MnGaGe [I4/mmm], (001) surface plane, t_film = 23.0 Å; SevenNet-0 (machine-learned potential); surface energy γ: 0.39 J/m^2
Mg7In2Ga2 [C2/m], (100) surface plane, t_film = 10.3 Å; WC (remark: doubtful: it includes the strain energy of another functional's geometry); surface energy γ: 0.83 J/m^2
HfZr2Ag [P4/mmm], (110) surface plane, t_film = 8.9 Å; LDA (remark: doubtful: it includes the strain energy of another functional's geometry); surface energy γ: 2.05 J/m^2
In3Se [R-3m], (11-20) surface plane, t_film = 3.9 Å; vdW-DF3-opt1 (remark: doubtful: it includes the strain energy of another functional's geometry); surface energy γ: 0.48 J/m^2